Task: estimate the ωB97X-D3(BJ) result for gaseous CH2FCl⁻ (doublet, in loosely held pieces, anion of: chlorofluoromethane).
Answer: Hirshfeld Nα − Nβ for the F atom 0.12 and Hirshfeld Nα − Nβ for the Cl atom 0.00

Task: estimate the ωB97X-D3(BJ) result for gaseous SiHFCl (name: chlorofluorosilyl radical).
Answer: Hirshfeld Nα − Nβ for the F atom 0.06 and Hirshfeld Nα − Nβ for the Cl atom 0.11